DFT results

Crystal; Symmetry; Case; Theory; Result
PtPdPb; C2/m; -; PET-OMat-S (machine-learned potential); frequency of the lowest Γ-point optical mode (negative values denote imaginary frequencies) 48.63 cm-1
In2AlP2As; P3m1; -0.5% biaxial strain in the (0001) plane; HSE06 hybrid DFT; calculated band gap 1.84 eV
TaSiP; P4/nmm; -; HSE06 hybrid DFT; "electronic density of states near the Fermi level (within about 0.2 eV) 0.171 states/eV per atom; G_Hill 133.9 GPa; Young's modulus E in the Hill approximation 326.4 GPa; elastic modulus C11 350.3 GPa; elastic modulus C12 110.4 GPa; elastic modulus C13 89.52 GPa"
RuZnGa2; #123; -; GAM; enthalpy of formation -0.34 eV atom⁻¹